Compound & Case & Method & Remark & Core-level Si 2p binding-energy shift (relative to the mean line inside the Si) [eV] \\
\hline
SiO$_2$/Si(001) under 1.5% biaxial compressive strain & Si atom (bonded to 1 H at 1.49 Å and 3 Si at 2.31 to 2.35 Å; 0.9 Å into the Si from the interface) in a stack & HSE06 ΔSCF & atoms' shifts narrowly missed their lab check; one small model of the interface; the frozen core made Si's shifts 12% too large in test molecules & 0.04 \\